Simulation summary

Sr4Ga2Al (space group R-3m) | PBEsol (remark: without LO-TO splitting) | highest optical phonon frequency at Γ 183 cm^-1
HgLiRbSe2 (space group I-4m2, no. 119) | rev-vdW-DF2 | mean atomic volume 27 Å3/atom
Zr4Fe2Pt2Bi3Sb (space group C2) | PBEsol (remark: without LO-TO splitting) | highest optical phonon frequency at Γ 245 cm^-1
TiGeO4 (space group Cmmm), at 10 GPa | PBEsol | mean atomic volume 10 Å3/atom
InAuTi4C2 (space group P-6m2, no. 187) | r2SCAN (remark: doubtful: the average over energy may be far from the value at the Fermi level itself, and can even change the other way) | electronic DOS in a window of about ±0.2 eV centered on the Fermi energy 0.667 states/eV per atom
LuO2 (space group C2/m) | PET-OMAD-S (machine-learned potential) | average lattice thermal conductivity at 300 K 3.849 W m-1 K-1 | mean κ_lat of the monoisotopic crystal at T = 300 K 3.850 W m-1 K-1
BaAg2Te2 (space group P-3m1) | PET-OMat-S (machine-learned potential) (remark: without LO-TO splitting) | highest optical phonon frequency at Γ 113 cm^-1
MnP-type PdSi (space group Pnma, no. 62), -1.2% biaxial strain in the (100) plane | r2SCAN-L (remark: doubtful) | energy relative to the unstrained structure 3.346 meV per atom
Ga2Ru (space group Fddd, no. 70), -1% biaxial strain in the (100) plane | r2SCAN-L | energy relative to the unstrained structure 3.729 meV per atom | average of the two in-plane principal stresses (tension taken as positive) -3.589 GPa
ScPd2Zn (space group P4/mmm) | PET-OMat-S (machine-learned potential) | modulus of rigidity (Hill average) 24.53 GPa | Hill Young's modulus EH 68.86 GPa | second-order elastic constant C11 141.7 GPa | second-order elastic constant C12 99.97 GPa | second-order elastic constant C13 110.8 GPa | second-order elastic constant C33 145.4 GPa
L12 Cu3Pd, at 4.5 GPa | rSCAN | electronic DOS in a window of about ±0.2 eV centered on the Fermi energy 0.358 states/eV per atom | average band velocity magnitude at EF 7.384 10⁵ m/s
MoNbSeTe3 (space group P3m1, no. 156), +3% biaxial strain in the (0001) plane, other dimensions held | optB86b-vdW (remark: doubtful: a missing or small moment may come from starting with too little spin, or none) | maximum site-projected spin moment 0.000 Bohr magnetons
Ga3AlRb4Si2Ge2 (space group Imm2, no. 44) | HSE06 | mean atomic volume 30 Å3/atom
gamma′-Co4N, -3% biaxial strain in the (111) plane | r2SCAN | frequency of the lowest Γ-point optical mode (negative values denote imaginary frequencies) 121.9 cm^-1
ZnCuLa2Si2 (space group P-6m2, no. 187) | PET-OMAD-S (machine-learned potential) | mean atomic volume 21 Å3/atom
CdLiRbS2 (space group I-4m2, no. 119) | rMS-RPBEl | mean atomic volume 26 Å3/atom
MoHfB4 (space group P6/mmm, no. 191) | r2SCAN (remark: without LO-TO splitting) | highest optical phonon frequency at Γ 799 cm^-1
SnHg2SiAs4 (space group I-4, no. 82), -1% biaxial strain in the (001) plane | Hartree-Fock+SOC | energy relative to the unstrained structure 1.973 meV per atom | average of the two in-plane principal stresses (tension taken as positive) -1.147 GPa
Nb5TaS6 (space group P-31m, no. 162) | r2SCAN | electronic DOS in a window of about ±0.4 eV centered on the Fermi energy 0.593 states/eV per atom | maximum phonon frequency at Γ (simulation cell) 376.6 cm^-1 | enthalpy of mixing ΔH_mix from the P63/mmc end members NbS and TaS -2.036 meV per atom
CoNi2Ga (space group P4/mmm), on the lattice of PtNi2Ga | HSE06 | net spin moment 0.7 μ_B/atom
InScN2 (space group C2/m, no. 12) | PBEsol | Debye temperature from elastic constants 606.7 K
Zr3HfBr8 (space group R3m, no. 160), on the lattice of HfZr3Cl8 | DD-PBE0 | calculated Eg (direct) 0.839 eV
Sn6NiCoRe4 (space group Immm, no. 71) | r2SCAN | mean atomic volume 19 Å3/atom
Cu4Ni2Sn3Sb3 (space group R32) | PBEsol+DMFT | largest persistent d-electron local moment in the paramagnet 0.040 Bohr magnetons | largest instantaneous d-shell magnetic moment 0.944 Bohr magnetons | quasiparticle mass enhancement factor m*/mb 1.074